{"compound": "MoOCl3", "space_group": "C2, #5", "method": "MS-PBEl", "largest single-site spin moment (m_max) [Bohr magnetons]": 0.804}
{"compound": "Bi3Te4", "space_group": "R-3m, #166", "system": "2D form, 1L", "method": "r²SCAN+D4+SOC", "computed energy band gap [eV]": 0.00}
{"compound": "15R-SiC", "system": "Te(Si) center (site 4 of 5), substituted fraction x = 1/35", "method": "r²SCAN+D3(BJ)-ATM", "ΔE_sub [eV]": 7.57}
{"compound": "(11-20)-oriented BaSr2Mg2In2 surface", "space_group": "R-3m, #166", "system": "5.2 Å thick", "method": "DFT (r2SCAN)", "surface energy [J/m^2]": 0.54}
{"compound": "(100)-oriented YMnFeGe2 surface", "space_group": "I-4m2, #119", "system": "3.9 Å thick", "method": "r²SCAN+rVV10", "remark": "doubtful: it includes the strain energy of another functional's geometry", "surface energy [J/m^2]": 1.70}
{"compound": "CdZn2Se3", "space_group": "P3m1, #156", "system": "Cu(Zn) center (site 1 of 2), substituted fraction x = 1/8", "method": "B3LYP", "computed energy gap between occupied and unoccupied states [eV]": 0.000}
{"compound": "KRbCo4Se4", "space_group": "Cmmm, #65", "method": "AM05", "near-Fermi-level density of states (DOS, window half-width ≈ 0.4 eV) [states/eV per atom]": 0.868, "spin polarization P close to the Fermi level [%]": 22.10, "largest single-site spin moment (m_max) [Bohr magnetons]": 0.771}
{"compound": "RuCoCu2Al5", "space_group": "Imm2, #44", "method": "DFT-PBEsol", "computed energy band gap [eV]": 0.00}
{"compound": "BaGaTaO5", "space_group": "C2/c, #15", "method": "SevenNet-l3i5 (machine-learned potential)", "enthalpy of formation [eV/atom]": -2.65}
{"compound": "UIrSi3", "space_group": "I4mm", "system": "(100) surface, 8.2 Å film", "method": "DFT-PBEsol", "work function [eV]": 4.23}
{"compound": "CaO2", "space_group": "C2/c", "system": "(010) surface, 3.5 Å film", "method": "DFT (r2SCAN)", "surface energy [J/m^2]": 1.07}
{"compound": "(100)-oriented InAl2As2Sb surface", "space_group": "I-4m2, #119", "system": "10.6 Å thick", "method": "hybrid DFT (HSE06)", "computed energy band gap [eV]": 1.15}